Ga2O3 in the amorphous phase, O atom (neighbours Ga at 1.87 Å (which has 4 O), Ga at 1.90 Å (4 O), Ga at 2.13 Å (4 O); 2.45 Å from the defect) at an O vacancy (charge +1; the missing O was bonded to 3 Ga; nearest metals Ga at 1.8 Å, Ga at 1.9 Å, Ga at 2.6 Å, Ga at 3.1 Å and Ga at 3.5 Å); LAK on r2SCAN geometries (remark: not checked against measurements; a learned potential made the glass; this form is never the stable one in HSE06); isotropic ¹⁷O hyperfine coupling -112 MHz; principal ¹⁷O hyperfine value (smallest in size) -103 MHz; principal ¹⁷O hyperfine value (middle in size) -103 MHz; principal ¹⁷O hyperfine value (largest in size) -131 MHz
reduced-density amorphous InGaZnO4 (ρ = 5.53 g cm⁻³), O atom (neighbours Ga at 1.83 Å (which has 4 O), Zn at 2.00 Å (5 O), In at 2.12 Å (4 O); 2.41 Å from the defect) at an O vacancy holding one H (charge 0; as H on metal; the missing O was bonded to 1 In and 2 Ga; nearest metals Ga at 1.7 Å, In at 2.3 Å, Ga at 2.5 Å, Ga at 3.5 Å and Zn at 3.6 Å); LAK on r2SCAN geometries (remark: not checked against measurements; a learned potential made the glass; it may ionize in a larger cell; this form is never the stable one in HSE06); isotropic ¹⁷O hyperfine coupling -54.2 MHz; principal ¹⁷O hyperfine value (smallest in size) -44.2 MHz; principal ¹⁷O hyperfine value (middle in size) -44.4 MHz; principal ¹⁷O hyperfine value (largest in size) -73.9 MHz
In-Ga-O in the amorphous phase (In:Ga at. ratio 1:5), O atom (neighbours Ga at 1.87 Å (which has 3 O), Ga at 1.88 Å (5 O), Ga at 1.94 Å (5 O); 3.18 Å from the defect) at an O vacancy (charge +1; the missing O was bonded to 1 In and 3 Ga; nearest metals Ga at 1.9 Å, Ga at 2.2 Å, Ga at 2.3 Å, In at 2.5 Å and Ga at 3.4 Å); HSE06 on r2SCAN geometries (remark: not checked against measurements; a learned potential made the glass; this form is never the stable one in HSE06); isotropic ¹⁷O hyperfine coupling -81.4 MHz; principal ¹⁷O hyperfine value (smallest in size) -73.2 MHz; principal ¹⁷O hyperfine value (middle in size) -73.6 MHz; principal ¹⁷O hyperfine value (largest in size) -97.4 MHz
amorphous In-Ga oxide (In:Ga = 1:2), O atom (neighbours Ga at 1.88 Å (which has 4 O), In at 2.11 Å (5 O), In at 2.14 Å (5 O); 2.93 Å from the defect) at an O vacancy (charge +1; the missing O was bonded to 4 In; nearest metals In at 2.2 Å, In at 2.3 Å, In at 2.3 Å, Ga at 3.3 Å and Ga at 3.6 Å); LAK on r2SCAN geometries (remark: not checked against measurements; a learned potential made the glass; it may ionize in a larger cell; this form is never the stable one in HSE06); isotropic ¹⁷O hyperfine coupling -96.0 MHz; principal ¹⁷O hyperfine value (smallest in size) -84.0 MHz; principal ¹⁷O hyperfine value (middle in size) -85.0 MHz; principal ¹⁷O hyperfine value (largest in size) -119 MHz
amorphous Ga-Zn oxide (Ga:Zn = 1:1), O atom (neighbours Zn at 1.96 Å (which has 3 O), Zn at 2.03 Å (4 O), Zn at 2.05 Å (4 O), Zn at 2.22 Å (4 O); 4.25 Å from the defect) at an O vacancy holding one H (charge 0; as H on metal; the missing O was bonded to 1 Ga and 3 Zn; nearest metals Ga at 1.9 Å, Zn at 2.4 Å, Zn at 2.6 Å, Ga at 2.8 Å and Zn at 2.9 Å); r²SCAN (remark: not checked against measurements; a learned potential made the glass; this form is never the stable one in HSE06); isotropic ¹⁷O hyperfine coupling -42.2 MHz; principal ¹⁷O hyperfine value (smallest in size) -25.1 MHz; principal ¹⁷O hyperfine value (middle in size) -25.3 MHz; principal ¹⁷O hyperfine value (largest in size) -76.2 MHz
amorphous indium gallium zinc oxide with an atomic ratio of In:Ga:Zn = 2:1:3, O atom (neighbours Ga at 1.90 Å (which has 4 O), Zn at 2.00 Å (4 O), Zn at 2.10 Å (4 O), In at 2.20 Å (3 O); 3.19 Å from the defect) at an O vacancy (charge +1; the missing O was bonded to 2 In and 2 Zn; nearest metals In at 1.9 Å, Zn at 2.1 Å, In at 2.4 Å, Zn at 2.5 Å and Zn at 3.5 Å); r²SCAN (remark: not checked against measurements; a learned potential made the glass; this form is never the stable one in HSE06); isotropic ¹⁷O hyperfine coupling -42.4 MHz; principal ¹⁷O hyperfine value (smallest in size) -32.8 MHz; principal ¹⁷O hyperfine value (middle in size) -33.0 MHz; principal ¹⁷O hyperfine value (largest in size) -61.4 MHz
Ga-Zn-O in the amorphous phase (Ga:Zn at. ratio 1:5), O atom (neighbours Zn at 1.98 Å (which has 5 O), Zn at 2.00 Å (4 O), Zn at 2.01 Å (4 O), Zn at 2.01 Å (4 O); 2.49 Å from the defect) at interstitial H (charge 0; as H on metal; nearest metals Zn at 1.8 Å, Zn at 1.8 Å, Zn at 2.7 Å, Zn at 2.9 Å and Zn at 2.9 Å); r²SCAN (remark: a learned potential made the glass; this form is never the stable one in HSE06); isotropic ¹⁷O hyperfine coupling -28.5 MHz; principal ¹⁷O hyperfine value (smallest in size) -7.7 MHz; principal ¹⁷O hyperfine value (middle in size) -8.0 MHz; principal ¹⁷O hyperfine value (largest in size) -69.9 MHz
In-Zn-O in the amorphous phase (In:Zn at. ratio 1:3), O atom (neighbours Zn at 1.94 Å (which has 3 O), Zn at 2.06 Å (4 O), In at 2.11 Å (5 O), In at 2.22 Å (5 O); 2.9 Å from the defect) at an O vacancy (charge +1; the missing O was bonded to 1 In and 3 Zn; nearest metals Zn at 1.9 Å, Zn at 2.0 Å, Zn at 2.4 Å, In at 2.6 Å and Zn at 3.1 Å); HSE06 on r2SCAN geometries (remark: not checked against measurements; a learned potential made the glass; it may ionize in a larger cell; this form is never the stable one in HSE06); isotropic ¹⁷O hyperfine coupling -52.0 MHz; principal ¹⁷O hyperfine value (smallest in size) -46.3 MHz; principal ¹⁷O hyperfine value (middle in size) -46.3 MHz; principal ¹⁷O hyperfine value (largest in size) -63.3 MHz